DFT results

Calculations on HgZnCdSe3 (No. 9) with r²SCAN+SOC (remark: doubtful: it includes the strain energy of another functional's geometry) yield a mixing enthalpy with respect to Cc HgZn2Se3 and Cc HgCd2Se3 of 2.204 meV/atom.